First-principles data

| crystal | space group | case | theory | calculated lowest direct bandgap [eV] | observed |
|---|---|---|---|---|---|
| SiGe | C2/c | at 1.5 GPa | MS2 | 1.016 | - |
| orthorhombic Sr2ZrPbO6 | Amm2 | - | r2SCAN+rVV10 | 1.859 | - |
| rhombohedral LiScF4 (lithium scandium tetrafluoride) | R-3m | external pressure of 6 GPa | BLYP | 5.685 | - |
| bulk Janus 3R-MoSSe | - | biaxially strained by -3% in the (0001) plane | GW (G0W0 from PBE) | 2.175 | - |
| rhombohedral Y2ScAlO6 | R-3 | - | HSE03 | 5.875 | - |
| PbZnI4 | P3m1 | +2.4% biaxial strain in the (0001) plane | GLLB-SC | 2.662 | - |
| monoclinic LiScAs2O7 | C2 | +2.4% [100] uniaxial strain, lateral dimensions fixed | GGA-PBEsol | 3.590 | - |
| rhombohedral YAlN2 | R3m | - | GGA-PBE | 2.557 | - |
| trigonal PbSi5C6 | P3m1 | biaxially strained by -0.8% in the (10-10) plane | GGA-PBE | 1.075 | - |
| Ge2Si3 | R-3m | - | HSE03 | 1.584 | - |
| zinc-blende BeSe | F-43m | -1.2% uniaxial strain along [111] | GW (G0W0 from LDA) | 5.526 | unstrained BeSe (zincblende, F-43m): smallest direct gap 5.5 eV (direct gap at zone centre) |
| trigonal Be3ZnS2Se2 | P3m1 | - | DFT-LDA | 3.144 | - |